First-principles data

crystal & case & method & remark & result \\
\hline
a Ge vacancy near the interface of SiO2 on Si0.75Ge0.25(110) strained to Si & 4.8 Å into the Si0.75Ge0.25 from interface 1, at a site bonded to 1 Ge + 3 Si, Fermi level at the VBM of Si0.75Ge0.25, against Ge & r2SCAN & one site in one model; a nearby site is lower; a lower state of another sort isn't counted; not checked against measurements & E^f (q = 0) 3.35 eV \\
H atom adsorbed on the mixed Al/Ir-terminated IrAl(110) surface with 7.8 H/nm² preadsorbed & cell cross-section 1.02 nm^2 & rev-vdW-DF2 & this method missed its lab check on clean surfaces & E$_{form}$ (ref. H$_{2}$(g)) -0.51 eV; change in E$_{ads}$ with respect to the pristine surface (positive = less strongly bound) 0.11 eV \\
adsorbed CH$_{2}$CCHC on θ-CuAl$_{2}$(101) with mixed Al/Cu termination & - & optB88-vdW//rev-vdW-DF2 & the same calculation in rev-vdW-DF2 missed its lab check & formation energy ΔE$_{f}$ with respect to gaseous CH$_{4}$ and H$_{2}$ 5.44 eV \\
Hf(HCl)(NH)Cl$_{3}$(ads) on HfN(100) with Hf/N termination & - & RPBE//rev-vdW-DF2 & the same calculation in rev-vdW-DF2 missed its lab check; some starts fell apart, so it may be short-lived & E$_{form}$ using solid Hf and HCl, NH$_{3}$ and H$_{2}$ gases as references -7.43 eV \\